At the DFT-PBEsol level, cubic Rh (rhodium) (space group Fm-3m, No. 225) (uniaxial strain εzz, z ⊥ (100), εxx = εyy = εxy = 0) (remark: past the first instability in r2SCAN) shows a true tensile stress (at 12% tensile strain) of 37.4 GPa, a true tensile stress (at 15% tensile strain) of 41.5 GPa, a true tensile stress (at 18% tensile strain) of 43.9 GPa, a true tensile stress (at 21% tensile strain) of 45.0 GPa, a true tensile stress (at 24% tensile strain) of 45.4 GPa and a true tensile stress (at 27% tensile strain) of 45.3 GPa.
At the DFT-PBEsol level, trigonal La2O3 (lanthanum oxide) (space group P-3m1, No. 164) (A-type structure, in tension along [10-10], other stresses relaxed) shows a true tensile stress (at 1% tensile strain) of 0.88 GPa, a true tensile stress (at 2.5% tensile strain) of 2.12 GPa, a true tensile stress (at 5% tensile strain) of 3.86 GPa, a true tensile stress (at 7.5% tensile strain) of 5.38 GPa, a true tensile stress (at 10% tensile strain) of 6.73 GPa and a true tensile stress (at 12.5% tensile strain) of 8.02 GPa.